crystal & case & method & remark & result \\
\hline
InGaZnO4 in a low-density amorphous state at 5.53 g/cm³ & In atom (bonded to 5 O; 3.38 Å from the defect) at an O vacancy (charge 0; the missing O was bonded to 1 In and 2 Ga; nearest metals Ga at 1.5 Å, In at 1.7 Å, Ga at 2.5 Å, Zn at 3.3 Å and In at 3.4 Å) & DFT (r2SCAN) & such values missed their lab check, which had only other elements; a learned potential made the glass & quadrupole coupling C_Q of ¹¹⁵In 303 MHz; field-gradient asymmetry η 0.62 \\
amorphous indium-gallium oxide (3:1 In:Ga) & In atom (bonded to 6 O at 2.04 to 2.42 Å), defect-free, melt-quenched sample 3 & r2SCAN with semicore states & such values missed their lab check, which had only other elements; a learned potential made the glass & quadrupole coupling C_Q of ¹¹⁵In -301 MHz \\
amorphous multicomponent oxide with In, Ga and Zn cations in a mole ratio of 4:1:1 & In atom (bonded to 6 O at 2.06 to 2.42 Å), defect-free, melt-quenched sample 3 & HSE06 on r2SCAN geometries & such values missed their lab check, which had only other elements; a learned potential made the glass & quadrupole coupling C_Q of ¹¹⁵In 336 MHz \\
amorphous multicomponent oxide with In, Ga and Zn cations in a mole ratio of 4:2:3 & In atom (bonded to 6 O; to 5 O without the defect; 2.51 Å from the defect) at interstitial H (charge +1; as a hydroxyl; nearest metals Ga at 2.4 Å, Zn at 2.5 Å, In at 2.5 Å, Zn at 2.7 Å and In at 2.7 Å) & DFT (r2SCAN) & such values missed their lab check, which had only other elements; a learned potential made the glass & quadrupole coupling C_Q of ¹¹⁵In -288 MHz; field-gradient asymmetry η 0.68 \\
amorphous multicomponent oxide with In, Ga and Zn cations in a mole ratio of 2:1:1 & In atom (bonded to 5 O; 3.42 Å from the defect) at interstitial H (charge +1; as a hydroxyl; nearest metals Ga at 2.5 Å, In at 2.6 Å, In at 2.6 Å, Zn at 2.8 Å and In at 2.9 Å) & LAK on r2SCAN geometries & such values missed their lab check, which had only other elements; a learned potential made the glass & quadrupole coupling C_Q of ¹¹⁵In -174 MHz \\
amorphous multicomponent oxide with In, Ga and Zn cations in a mole ratio of 2:2:1 & In atom (bonded to 5 O at 2.06 to 2.19 Å), defect-free, melt-quenched sample 6 & DFT (r2SCAN) & such values missed their lab check, which had only other elements; a learned potential made the glass & quadrupole coupling C_Q of ¹¹⁵In 209 MHz; field-gradient asymmetry η 0.48 \\
In2O3 with an amorphous structure & In atom (bonded to 6 O at 2.09 to 2.60 Å), defect-free, melt-quenched sample 4 & HSE06 on r2SCAN geometries & such values missed their lab check, which had only other elements; a learned potential made the glass & quadrupole coupling C_Q of ¹¹⁵In 171 MHz \\
amorphous multicomponent oxide with In, Ga and Zn cations in a mole ratio of 1:1:2 & In atom (bonded to 5 O at 2.08 to 2.16 Å), defect-free, melt-quenched sample 3 & r2SCAN with semicore states & such values missed their lab check, which had only other elements; a learned potential made the glass & quadrupole coupling C_Q of ¹¹⁵In 126 MHz \\
amorphous multicomponent oxide with In, Ga and Zn cations in a mole ratio of 5:1:6 & In atom (bonded to 4 O; 3.88 Å from the defect) at an O vacancy holding one H (charge +1; as H on metal; the missing O was bonded to 1 In, 1 Ga and 1 Zn; nearest metals Ga at 1.8 Å, Zn at 2.0 Å, In at 2.5 Å, Zn at 3.3 Å and In at 3.8 Å) & LAK on r2SCAN geometries & such values missed their lab check, which had only other elements; a learned potential made the glass & quadrupole coupling C_Q of ¹¹⁵In 271 MHz \\
amorphous In-Ga-Zn oxide (In:Ga:Zn = 3:1:2) & In atom (bonded to 4 O and 1 H; to 5 O without the defect; 2.03 Å from the defect) at an O vacancy holding one H (charge +1; as H on metal; the missing O was bonded to 1 In, 1 Ga and 2 Zn; nearest metals Ga at 1.7 Å, In at 2.2 Å, Zn at 2.9 Å, Zn at 3.0 Å and Zn at 3.0 Å) & DFT (r2SCAN) & such values missed their lab check, which had only other elements; a learned potential made the glass; includes a lasting rearrangement of the glass; the sign means little, as η is near 1 & quadrupole coupling C_Q of ¹¹⁵In 279 MHz; field-gradient asymmetry η 0.92 \\
amorphous multicomponent oxide with In, Ga and Zn cations in a mole ratio of 10:1:1 & In atom (bonded to 5 O; 3.19 Å from the defect) at interstitial H (charge +1; as a hydroxyl; nearest metals Zn at 2.2 Å, In at 2.6 Å, In at 2.7 Å, In at 2.8 Å and In at 2.9 Å) & HSE06 on r2SCAN geometries & such values missed their lab check, which had only other elements; a learned potential made the glass & quadrupole coupling C_Q of ¹¹⁵In -343 MHz \\
amorphous In-Ga-Zn oxide (In:Ga:Zn = 1:3:6) & In atom (bonded to 5 O; to 6 O without the defect; 2.43 Å from the defect) at an O vacancy (charge +2; the missing O was bonded to 1 In and 3 Zn; nearest metals Zn at 2.2 Å, In at 2.4 Å, Zn at 2.8 Å, Ga at 3.0 Å and Zn at 3.0 Å) & LAK on r2SCAN geometries & such values missed their lab check, which had only other elements; a learned potential made the glass & quadrupole coupling C_Q of ¹¹⁵In 146 MHz \\